At the DFT (r2SCAN) level, Σ3 (111)[1-10] symmetric tilt grain boundary of CsCl-structured NiAl with substitutional P on Al sites (7.04 solute atoms per nm²) shows a min. P-Ni interatomic distance, d_min of 2.30 Å, a min. P-Al interatomic distance, d_min of 2.81 Å, a net atomic charge of the P solute from Bader analysis of -0.64 e and a GB expansion along the plane normal, referenced to the clean GB of 0.09 Å.